Calculated properties

rVV10 predicts that a Nb_Hf center (site 1 of 2) in TiHf2TaSe8 (P2/m) (1 out of 4) has a substitution energy of 1.56 eV.

r2SCAN+SOC gives a Hf_Ti center in TiMoAuAl (Pmmm) (1 out of 8) (remark: doubtful: it includes the strain energy of another functional's geometry) a substitution energy of 0.28 eV.

hybrid DFT (HSE06) gives Si substituting for Ga in Au5Ga2Ge2 (C2/m) (1 in 6) a substitution energy of 0.78 eV.

DFT (LDA) gives a Zn_Hg center in HgWO4 (C2/c) (1 out of 4) (remark: doubtful: it includes the strain energy of another functional's geometry) a substitution energy of -1.77 eV.

DFT (LDA) gives a vanadium dopant on a silver site in wurtz-stannite Ag2CdGeS4 (1 out of 8) (remark: doubtful: it includes the strain energy of another functional's geometry) a substitution energy of 0.64 eV.

BEEF-vdW gives an In_Sb center in AuSb (Pnma) (1 out of 16) (remark: doubtful: it includes the strain energy of another functional's geometry) a substitution energy of -0.33 eV.

DFT (r2SCAN) predicts that a Ta_In center in zinc-blende InSb (F-43m) (1 out of 16) (remark: doubtful) has a substitution energy of 2.48 eV.

DFT (r2SCAN) gives a Hf_Nb center in fergusonite LaNbO4 (1 out of 4) (remark: doubtful) a substitution energy of 1.00 eV.

DFT-PBEsol gives a P_O center (site 1 of 2) in 6H-BaTiO3 (1 out of 18) a substitution energy of 6.66 eV.

MACE-MPA-0 (machine-learned potential) predicts that an Ag_Mg center in MgZr3Ti2 (P4/mmm) (1 out of 4) has a substitution energy of -0.21 eV.

rVV10 predicts that a Bi_S center (next to 3 Ga) in Ga7AlSe6S2 (P3m1) (1 out of 6) has a substitution energy of 2.27 eV.

SevenNet-l3i5 (machine-learned potential) predicts that a Ga_Hg center (site 1 of 2) in BeHg6Te7 (R3) (1 out of 12) has a substitution energy of -0.34 eV.

hybrid DFT (HSE06) predicts that an In_Hg center in Ag2HgSiS4 (Pmn21) (1 out of 4) has a substitution energy of 0.23 eV.

DFT (r2SCAN) predicts that a P_B center in LuFe4B (P6/mmm) (1 out of 6) (remark: doubtful) has a substitution energy of -0.42 eV.

SevenNet-l3i5 (machine-learned potential) predicts that a C_N center (site 1 of 2) in Zr4N3 (P-1) (1 out of 12) has a substitution energy of 1.66 eV.

DFT-PBEsol gives a Zr_Lu center in LuCuIn (P31m) (1 out of 9) a substitution energy of 0.44 eV.

r2SCAN+rVV10+SOC gives an In_Ga center in GaAl2Sb3 (P2) (1 out of 4) (remark: doubtful: it includes the strain energy of another functional's geometry) a substitution energy of 0.05 eV.

r2SCAN+rVV10 gives an Ag_Pb center (7-fold site) in Pb3Zr2TiO9 (Cm) (1 out of 9) a substitution energy of 3.62 eV.

DFT (r2SCAN) gives a Li_Hg center (site 2 of 3) in Hg3Zn3SeTe5 (Pm) (1 out of 6) a substitution energy of -0.96 eV.

DFT (r2SCAN) predicts that an Ag_Pt center (site 1 of 2) in Ti6Pt7Al16 (Fm-3m) (1 out of 7) has a substitution energy of 3.35 eV.

PET-OMat-S (machine-learned potential) predicts that a Ru_Ir center in LaIr2CoAl4 (R-3m) (1 out of 8) has a substitution energy of 0.92 eV.

SCAN+rVV10 gives a Be_Ga center (site 2 of 3) in InGa6As7 (Imm2) (1 out of 12) (remark: doubtful: it includes the strain energy of another functional's geometry) a substitution energy of 0.57 eV.

N12 gives an As_Sn center in SnGe2 (I41/amd) (1 out of 10) (remark: doubtful: it includes the strain energy of another functional's geometry) a substitution energy of 0.20 eV.

rVV10 predicts that Sb substituting for Mn in MnSe (P4/nmm) (1 in 16) has a substitution energy of 2.31 eV.